DFT results

GGA-PBEsol gives Ni3Pt3GeSi5 (P4mm, no. 99) a B_0 of 186 GPa.

r2SCAN meta-GGA gives Co4In3Sn2Sb (P3m1) a D_calc of 8.463 g/cc, an average nearest-neighbor distance ⟨d_NN⟩ of 2.522 Å, a lattice parameter a of 4.016 Å, a c lattice constant of 13.19 Å and a mean bond length between the Co site and its 8 nearest neighbours of 2.634 Å.

GGA-PBEsol gives LaWO4 (Cmmm) (remark: without LO-TO splitting) a highest optical phonon frequency at Γ of 784 cm⁻¹.

HSE03 gives ZrHf2Se4Te2 (P-3m1, no. 164) ((0001) plane strained biaxially by +1%) (remark: doubtful: the gap is so narrow that the bands may be crossed or inverted) a calculated bandgap energy of 0.14 eV.

GGA-PBEsol predicts that Cu2Cd4S5O (C2/m, no. 12) (at 7.5 gigapascals) has a lattice parameter a of 5.377 Å, a b-axis lattice constant of 13.76 Å, a c lattice constant of 5.388 Å, a D_calc of 6.376 g/cc, an average nearest-neighbor distance ⟨d_NN⟩ of 2.268 Å and a smallest first-neighbour distance of sulfur of 2.236 Å.

HISS predicts that CdAg2GeS3Se (Cm, no. 8) has a calculated minimum vertical band gap of 1.960 eV.

DD-r²SCANH predicts that InNa3Cl6 (R3, no. 146) (at 3 gigapascals) has a calculated minimum vertical band gap of 7.402 eV.

GGA-PBEsol predicts that In6MoO12 (R-3) (remark: without LO-TO splitting) has a highest optical phonon frequency at Γ of 765 cm⁻¹.